Computed values

TlAg2AsSe4 [I-42m] | r²SCAN+rVV10 | calculated VBM–CBM gap: 0.24 eV
K2P3 [Fmmm] | r²SCAN+rVV10 | calculated VBM–CBM gap: 0.87 eV
KCuP₂S₆ [P1] | DD-r²SCANH with spin-orbit coupling | calculated VBM–CBM gap: 3.18 eV
half-Heusler VNiSn | r2SCAN | calculated VBM–CBM gap: 0.00 eV
Ba₅(Se₃)(HF₂)₂F₆ [P1], start: HSE06 | GW (G0W0 from HSE06) | calculated VBM–CBM gap: 3.49 eV
lithium fluoride | PBEsol | calculated VBM–CBM gap: 9.05 eV; vs lab value: band gap 13.6 eV (NaCl structure)
SmPtIn [P-62m] | PBE (remark: 4f levels left out) | calculated VBM–CBM gap: 0.00 eV
Ba₂BC₂ [I4/mmm] | PBE | calculated VBM–CBM gap: 0.00 eV